DFT results

Task: estimate the r2SCAN meta-GGA result for Ti3V2MoB12 in P6/mmm, #191.
Answer: G 251 GPa and Young's modulus E 581 GPa

Task: estimate the r2SCAN meta-GGA result for half-Heusler ScPdBi in F-43m.
Answer: G 41 GPa and Young's modulus E 108 GPa

Task: estimate the r2SCAN meta-GGA result for Ni3V2O6 in C2/m, #12.
Answer: G 90 GPa and Young's modulus E 231 GPa

Q: What does r2SCAN meta-GGA give for CuMg2GaS4 in I-4, #82?
A: The G is 27 GPa and the Young's modulus E is 72 GPa.

Q: What does r2SCAN meta-GGA give for Ta4MnFe in P4/nmm, #129?
A: The G is 70 GPa and the Young's modulus E is 185 GPa.

Task: estimate the r2SCAN+U result for MgMnVO4 in Imma.
Answer: G 64 GPa and Young's modulus E 170 GPa

Task: estimate the r2SCAN meta-GGA result for MoFeSi in Pnma.
Answer: G 100 GPa and Young's modulus E 258 GPa

Q: What does r2SCAN+rVV10 give for BaBiS2F in Pmn21, #31?
A: The G is 17 GPa and the Young's modulus E is 45 GPa.